DFT results

We ran PET-OMat-S+D3(BJ) (machine-learned potential) on ordered AlSe₀.₇₅S₀.₂₅ (R3m) (remark: without LO-TO splitting) and found that its highest-frequency Γ mode without LO–TO splitting is 462 cm^-1.